Simulation summary

(112)-oriented SrGa₂(P₂O₇)₂ surface [#2], top layer O, then half a layer of O and O
functional: r2SCAN
energy of occupied surface states above the valence band maximum: 1.15 eV
surface LUMO depth below the bulk conduction band minimum: 0.43 eV
mean of the two principal surface stresses (tension positive): 1.7 N/m

SrCoGe2O6 [C2/c], (11-1) surface, ending in SrO over O
functional: r²SCAN+U
energy of occupied surface states above the valence band maximum: 0.25 eV
mean of the two principal surface stresses (tension positive): 0.0 N/m

(01-12)-oriented Ca₂Zr₇O₁₆ surface [#148], top layer O, then O, O, Zr and Ca
functional: r2SCAN
energy of occupied surface states above the valence band maximum: 0.59 eV
mean of the two principal surface stresses (tension positive): 1.4 N/m

(001)-oriented Cs(NH₃)OH surface [#14], top layer H (out of CsH₂), then H, N, half a layer of H, N, H, Cs, half a layer of H, H, CsH (out of CsH₂) and H
functional: r²SCAN+rVV10
energy of occupied surface states above the valence band maximum: 0.17 eV
mean of the two principal surface stresses (tension positive): 0.1 N/m